Simulation summary

A neutral S(Te) center (site 4 of 5) in Cd2 S1 Te5 Zn4 (No. 1) (24-atom supercell) was studied in DD-PBE0, where its theoretical maximum gap around the Fermi energy equals 1.508 eV and its theoretical energy gap between occupied and unoccupied states equals 1.508 eV. Within r2SCAN+SOC, an Y(Sc) center (site 1 of 4) in In2 Sc9 Zr1 (No. 123) (1/18 substitution) is found to have an average DOS within approximately ±0.4 eV of the Fermi level of 1.304 states/eV per atom. Within HLE17, a (11-20) slab of Mg4 Se5 Zn1 (No. 160) (4.1 Å slab) is found to have a CBM depth below vacuum of 3.8 eV. Within r²SCAN, the (10-10) surface of Hf2Mn3Fe (P63/mmc) (4.2 Å film) is found to have a surface energy σ of 1.9 J/m². A Ca(Rb) center in Cd1 Cl6 Rb2 Sn1 (No. 148) (1/8 substitution) was studied in r²SCAN, where its theoretical maximum gap around the Fermi energy equals 2.478 eV and its theoretical energy gap between occupied and unoccupied states equals 0.000 eV. Within PBEsol0, H2 I4 K1 Rb1 (No. 97) is found to have a V/N of 35 Å^3/atom. Within MACE-MPA-0 (machine-learned potential), Al1 Cr1 Pt2 (No. 123) is found to have a Voigt–Reuss–Hill shear modulus of 78.17 GPa, a modulus of elasticity (Hill average) of 208.0 GPa, a c11 of 272.7 GPa, a c12 of 145.9 GPa, a c13 of 175.9 GPa and a c33 of 310.5 GPa. Ag2 Ba1 Bi2 (No. 129) was studied in optB88-vdW (remark: doubtful: it includes the strain energy of another functional's geometry), where its enthalpy of formation equals -0.4 eV per atom. A two-dimensional structure of Re1 S4 Se2 W2 (No. 8) (2L) was studied in r2SCAN+D3(BJ), where its cleavage energy Ecl equals 0.5 J/m². A Mn(Mg) center (site 1 of 2) in Mg3 Sc4 Se8 (No. 12) (1/6 substitution) was studied in r²SCAN, where its average DOS within approximately ±0.4 eV of the Fermi level equals 0.323 states/eV per atom, its spin polarization ratio near the Fermi energy equals -1.51 %, its cell spin magnetic moment equals 4.854 Bohr magnetons and its highest spin moment of any atom equals 4.438 Bohr magnetons. Within MACE-MPA-0 (machine-learned potential), a Bi(Sn) center in Au1 In1 Se3 Sn1 (No. 63) (1/6 substitution) is found to have a substitutional energy of 0.2 eV. Within GGA-PBEsol, Pd substituting for Rh in RhTeBr (P3m1) (1 in 9) (remark: doubtful: it includes the strain energy of another functional's geometry) is found to have a substitutional energy of 0.2 eV.